Calculated properties

crystal  symmetry  system  method  remark  result
Mg2Cd2HgTe5  R3m  at 3 GPa  HSE  -  volume 32.5 Å^3/atom
orthorhombic VCuO3  Cmcm  -  HSE  doubtful  calculated minimum direct band gap 1.324 eV